DFT results

| crystal | symmetry | case | theory | remark | result | lab value |
|---|---|---|---|---|---|---|
| monoclinic CaNi3ZnAl | P2/m | - | r²SCAN | - | volume per atom 15 A^3/atom | - |
| hexagonal Zn5Si | P-62m | - | GGA-PBEsol | - | lowest optical phonon frequency at Γ (imaginary shown as negative) 54.94 cm-1 | - |
| cubic MgScIrSn | F-43m | - | GGA-PBEsol | - | m_e* 0.29 m_e | - |
| wurtzite BAs | P63mc | - | PET-OMAD-S (machine-learned potential) | - | G_H 106.5 GPa; modulus of elasticity (Hill average) 255.0 GPa; maximum zone-centre vibrational frequency of the computational cell 711.4 cm-1; isotropic Poisson ratio (VRH) 0.197; longitudinal sound speed in the polycrystalline material 7.359 km s⁻¹; speed of sound (shear waves, polycrystal) 4.520 km s⁻¹ | BAs (cubic, F-43m): shear modulus 128 GPa, Young's modulus 388 GPa (single crystal), Poisson's ratio 0.22 |
| trigonal In6PAs3Sb2 | P3m1 | - | PET-OMat-S (machine-learned potential) | - | G_H 19.62 GPa; modulus of elasticity (Hill average) 51.11 GPa; C11 72.70 GPa; C12 32.95 GPa; C13 22.05 GPa; C33 88.54 GPa | - |
| tetragonal Au3In | I4/mmm | - | HSE | - | DOS near E_F (about ±0.2 eV) 0.263 states/eV per atom; Fermi-surface average of v_F 13.40 10⁵ m/s | - |
| tetragonal Na2KPO4 | I-42m | - | r²SCAN | - | lowest optical phonon frequency at Γ (imaginary shown as negative) 133.3 cm-1; direction-averaged optical dielectric constant 2.298; orientationally averaged refractive index in the long-wavelength limit 1.516; n_e − n_o 0.012 | - |
| tetragonal RbLiCdSe2 | I-4m2 | - | PET-MAD-S 1.6+D3(BJ) (machine-learned potential) | - | lowest optical phonon frequency at Γ (imaginary shown as negative) 56.99 cm-1 | - |
| orthorhombic TeO2 | Pmc21 | - | GGA-PBEsol | doubtful: it includes the strain energy of another functional's geometry | ΔH_f -0.8 eV atom⁻¹ | TeO2 (P41212): formation enthalpy -77.1 kcal/mol, or -1.11 eV/atom (298 K) |
| orthorhombic Na3NbS2Se2 | Fmm2 | - | GGA-PBEsol | - | bulk modulus 23 GPa | - |
| Zr2AgAl | Pmm2 | - | TM | doubtful: it includes the strain energy of another functional's geometry | ΔH_f -0.2 eV atom⁻¹ | - |
| PbBiO2F | P21/m | - | r²SCAN | - | volume per atom 18 A^3/atom | - |
| trigonal GaAl3As2Bi2 | P3m1 | - | GGA-PBEsol | - | volume per atom 27 A^3/atom | - |
| trigonal Ti2Zr3WC3 | P3m1 | - | r²SCAN | - | volume per atom 15 A^3/atom | - |
| rhombohedral Cd4Zn3S5Te2 | R3m | +1% biaxial (0001) strain at constant perpendicular cell length | r²SCAN | - | average nearest-neighbor distance 2.495 Å; min. Cd–1NN distance 2.519 Å; longest center-to-vertex distance in the Cd coordination polyhedron 2.818 Å | - |
| monoclinic ZnNS3 | C2/m | - | HSE06+D3(BJ) | doubtful | calculated band gap 0.3 eV | - |